Formula & Space group & Case & Theory & Remark & Result \\
\hline
Nb2IrPd & P4/mmm & (110) surface, 7.9 Å film & GGA-PBEsol & - & electronic DOS in a window of about ±0.2 eV centered on the Fermi energy 0.912 states/eV per atom \\
tetragonal Au1 Cu1 Ni2 & I-4m2 & - & r²SCAN & doubtful & ΔE_f 0.08 eV/atom \\